B2Ti (space group P6/mmm), cleavage fracture on (11-20) planes, AlB2-type phase, cut through a 1.51 Å interlayer gap, Ti and B atoms in the outermost plane of each half | r2SCAN meta-GGA (remark: not checked against measurements) | relaxed work of separation W_sep in the 1×1 surface cell (both surfaces combined) 8.42 J m-2 | rigid W_sep (both faces together, unrelaxed) 8.52 J m-2 | maximum traction under rigid separation 68.6 GPa | opening displacement at peak traction 0.55 Å | rigid decohesion energy per bond crossing the cleavage plane 0.90 eV
AlSb (space group F-43m), cleavage fracture on (111) planes, stepped cleavage, 8.73 × 8.73 Å surface cell, γ = 60° | HSE06 on r2SCAN geometries (remark: not checked against measurements; the clean faces are a reconstruction, which may need heat to form; may depend on the slab's thickness; may be of another magnetic state) | relaxed work of separation W_sep for the lowest-energy structure found with r2SCAN (both surfaces combined) 1.507 J m-2
Rh (space group Fm-3m), brittle cleavage along a (111) sheet of Te solutes occupying Rh lattice sites, Te coverage 4.0 atoms nm⁻² or 1 per 4 primitive 1×1 cells, no net cell charge, cleavage through a 2.19 Å interlayer gap | r2SCAN meta-GGA (remark: not checked against measurements) | relaxed work of separation W_sep (both surfaces combined) 3.26 J m-2
Mo (space group Im-3m), cleavage through a sheet of W on Mo sites in the (100) plane, 2.52 W per nm² or 1 per 4 primitive cells of the plane, neutral cell, cut between atomic planes 1.58 Å apart | RPBE on rescaled r2SCAN geometries (remark: not checked against measurements; may be of another magnetic state) | relaxed work of separation W_sep (both surfaces combined) 6.12 J m-2
Ir (space group Fm-3m), brittle cleavage along a (111) sheet of Ca solutes occupying Ir lattice sites, Ca coverage 3.91 atoms nm⁻² or 1 per 4 primitive 1×1 cells, no net cell charge, cleavage through a 2.22 Å interlayer gap | r2SCAN meta-GGA (remark: not checked against measurements) | relaxed work of separation W_sep (both surfaces combined) 3.71 J m-2
N4Si3 (space group P6_3/m), cleavage fracture on (11-21) planes, β-Si3N4-type structure, a corrugated cut whose sides interlock by 0.52 Å, with Si outermost on both sides | r2SCAN+rVV10 on r2SCAN geometries (remark: not checked against measurements; a lower structure may be missing; may depend on the slab's thickness) | relaxed work of separation W_sep in the 1×1 surface cell (both surfaces combined) 6.35 J m-2
TiSi2 (space group Cmcm), cleavage on the (011) plane, C49 structure, axes a < c < b, a corrugated cut whose sides interlock by 0.40 Å, with Si outermost on both sides | RPBE on rescaled r2SCAN geometries (remark: not checked against measurements) | relaxed work of separation W_sep in the 1×1 surface cell (both surfaces combined) 2.88 J m-2
Ge (space group Fd-3m), cleavage fracture on (111) planes, cut across the 2.46 Å interlayer gap | r2SCAN meta-GGA (remark: not checked against measurements) | relaxed work of separation W_sep in the 1×1 surface cell (both surfaces combined) 2.45 J m-2 | rigid W_sep (both faces together, unrelaxed) 2.47 J m-2 | maximum traction under rigid separation 16.9 GPa | opening displacement at peak traction 0.6 Å | rigid decohesion energy per bond crossing the cleavage plane 2.16 eV
Cu (space group Fm-3m), cleavage through a sheet of S on Cu sites in the (111) plane, 9.04 S per nm² or 1 per 2 primitive cells of the plane, neutral cell, cut between atomic planes 2.06 Å apart | RPBE on rescaled r2SCAN geometries (remark: not checked against measurements) | relaxed work of separation W_sep (both surfaces combined) 0.699 J m-2
TaN (space group P-6m2), cleavage on the (10-10) plane, WC-type structure, cut between atomic planes 1.70 Å apart, with N outermost on one side and Ta on the other | RPBE on rescaled r2SCAN geometries (remark: not checked against measurements; the clean faces are a reconstruction, which may need heat to form) | relaxed work of separation W_sep in the 1×1 surface cell (both surfaces combined) 2.94 J m-2
InAs (space group F-43m), cleavage on the (100) plane, cut between atomic planes 1.53 Å apart, with In outermost on one side and As on the other | PBEsol on rescaled r2SCAN geometries (remark: not checked against measurements; may be of another magnetic state; the clean faces are a reconstruction, which may need heat to form; may depend on the slab's thickness) | relaxed work of separation W_sep in the 1×1 surface cell (both surfaces combined) 2.29 J m-2
Ru (space group P6_3/mmc), brittle cleavage along a (0001) sheet of Cu solutes occupying Ru lattice sites, Cu coverage 5.26 atoms nm⁻² or 1 per 3 primitive 1×1 cells, no net cell charge, cleavage through a 2.13 Å interlayer gap | r2SCAN+rVV10 on r2SCAN geometries (remark: not checked against measurements) | relaxed work of separation W_sep (both surfaces combined) 5.76 J m-2
Si2V (space group P6_222), cleavage fracture on (0001) planes, C40 crystal, both fracture surfaces (V+Si)-terminated, layer spacing 2.11 Å at the cleavage plane | r2SCAN+rVV10 on r2SCAN geometries (remark: not checked against measurements; r2SCAN probably overstates the clean faces' magnetism) | relaxed work of separation W_sep in the 1×1 surface cell (both surfaces combined) 4.68 J m-2 | rigid W_sep (both faces together, unrelaxed) 4.79 J m-2 | σ_max of the rigid traction–separation curve (estimated at the r²SCAN peak position) 40.0 GPa
CoSi2 (space group Fm-3m), cleavage fracture on (211) planes, fluorite structure, cleaved between atomic layers 1.08 Å apart, both surfaces terminated by Co and Si | RPBE on rescaled r2SCAN geometries (remark: not checked against measurements) | relaxed work of separation W_sep in the 1×1 surface cell (both surfaces combined) 3.27 J m-2 | rigid W_sep (both faces together, unrelaxed) 3.54 J m-2 | σ_max of the rigid traction–separation curve (estimated at the r²SCAN peak position) 26.7 GPa
HfO2 (space group Pca2_1), cleavage fracture on (010) planes, polar orthorhombic structure, axes b < c < a, with a stepped cut in a cell of 5.24 × 10.10 Å | r2SCAN+rVV10 on r2SCAN geometries (remark: not checked against measurements) | relaxed work of separation W_sep for the lowest-energy structure found with r2SCAN (both surfaces combined) 4.35 J m-2
AlN (space group F-43m), cleavage on the (111) plane, with a stepped cut in a cell of 6.18 × 6.18 Å at 60° | PBEsol on rescaled r2SCAN geometries (remark: not checked against measurements; may depend on the slab's thickness) | relaxed work of separation W_sep for the lowest-energy structure found with r2SCAN (both surfaces combined) 5.76 J m-2
SZn (space group P6_3mc), cleavage fracture on (0001) planes, wz, stepped separation surface, lateral cell 7.62 Å by 7.62 Å, 60° between the in-plane vectors | r2SCAN meta-GGA (remark: not checked against measurements; may depend on the slab's thickness) | relaxed work of separation W_sep for the lowest-energy structure found with r2SCAN (both surfaces combined) 1.533 J m-2
O2Si (space group P3_121), cleavage fracture on (10-10) planes, α-quartz structure, a corrugated cut whose sides interlock by 1.15 Å, with O outermost on both sides, reconstructed in a cell of 7.31 × 7.31 Å at 96° | PBEsol on rescaled r2SCAN geometries (remark: not checked against measurements; the slab may have begun to change phase, so it may depend on the thickness; may depend on the slab's thickness) | relaxed work of separation W_sep for the lowest-energy structure found with r2SCAN (both surfaces combined) 1.58 J m-2
Ti (space group P63/mmc), cleavage on the (10-11) plane, cut between atomic planes 1.86 Å apart | r2SCAN+rVV10 on r2SCAN geometries (remark: not checked against measurements; in r2SCAN the structure is unstable, or nearly so, even before it's strained; r2SCAN probably overstates the clean faces' magnetism) | relaxed work of separation W_sep in the 1×1 surface cell (both surfaces combined) 4.31 J m-2 | rigid W_sep (both faces together, unrelaxed) 4.53 J m-2 | σ_max of the rigid traction–separation curve (estimated at the r²SCAN peak position) 19.8 GPa
MgO (space group Fm-3m), cleavage fracture on (210) planes, 4.20 Å × 9.38 Å simulation cell, separated along a stepped cut | HSE06 on r2SCAN geometries (remark: not checked against measurements) | relaxed work of separation W_sep for the lowest-energy structure found with r2SCAN (both surfaces combined) 2.96 J m-2
Cd (space group P6_3/mmc), cleavage fracture on (0001) planes, cut across the 2.90 Å interlayer gap | r2SCAN+rVV10 on r2SCAN geometries (remark: not checked against measurements) | relaxed work of separation W_sep in the 1×1 surface cell (both surfaces combined) 0.929 J m-2 | rigid W_sep (both faces together, unrelaxed) 0.935 J m-2 | σ_max of the rigid traction–separation curve (estimated at the r²SCAN peak position) 4.30 GPa
PbSe (space group Fm-3m), cleavage fracture on (100) planes, cleaved between atomic layers 3.09 Å apart, each surface terminated by both Pb and Se | r2SCAN+rVV10 on r2SCAN geometries (remark: not checked against measurements) | relaxed work of separation W_sep in the 1×1 surface cell (both surfaces combined) 0.744 J m-2 | rigid W_sep (both faces together, unrelaxed) 0.865 J m-2 | σ_max of the rigid traction–separation curve (estimated at the r²SCAN peak position) 5.30 GPa
BeTe (space group F-43m), cleavage fracture on (100) planes, cleaved between atomic layers 1.42 Å apart, one surface Be-terminated and the other Te-terminated | PBEsol on rescaled r2SCAN geometries (remark: not checked against measurements; the clean faces are a reconstruction, which may need heat to form; may depend on the slab's thickness) | relaxed work of separation W_sep in the 1×1 surface cell (both surfaces combined) 3.05 J m-2
CoSi (space group P2_13), cleavage fracture on (100) planes, B20 structure, split where atomic planes are 1.28 Å apart, Co and Si exposed on either face | PBEsol on rescaled r2SCAN geometries (remark: not checked against measurements; may be of another magnetic state) | relaxed work of separation W_sep in the 1×1 surface cell (both surfaces combined) 4.61 J m-2 | rigid W_sep (both faces together, unrelaxed) 4.86 J m-2 | σ_max of the rigid traction–separation curve (estimated at the r²SCAN peak position) 35.3 GPa
FePd (space group P4/mmm), cleavage fracture on (001) planes, L1_0 phase, Fe/Pd terminations, interlayer spacing of 1.86 Å at the cleavage plane | r2SCAN+rVV10 on rescaled PBEsol geometries (remark: not checked against measurements) | relaxed work of separation W_sep in the 1×1 surface cell (both surfaces combined) 4.76 J m-2 | rigid W_sep (both faces together, unrelaxed) 4.82 J m-2 | rigid-block cohesive strength estimated at the separation of maximum traction in PBEsol 29.2 GPa
HfS2 (space group P-3m1), cleavage fracture on (10-10) planes, 1T, 3.63 × 11.75 Å in-plane cell, stepped cut | rev-vdW-DF2 on rescaled r2SCAN+rVV10 geometries (remark: not checked against measurements; may depend on the slab's thickness) | relaxed work of separation (both faces together, for the lowest structure found in r2SCAN+rVV10) 1.464 J/m²